{"compound": "molybdenum monoxide", "space_group": "Pm-3m, #221", "method": "r2SCAN meta-GGA", "volume [Å³ per atom]": 11.7}
{"compound": "Cs2NaInBi2", "space_group": "Ibam, #72", "method": "r2SCAN meta-GGA", "volume [Å³ per atom]": 41.9}
{"compound": "YCoMnO5", "space_group": "P-1", "method": "r2SCAN+U", "volume [Å³ per atom]": 11.1}
{"compound": "YBiCoO4(O2)", "space_group": "P-1, #2", "method": "r2SCAN+U+rVV10", "volume [Å³ per atom]": 12.0}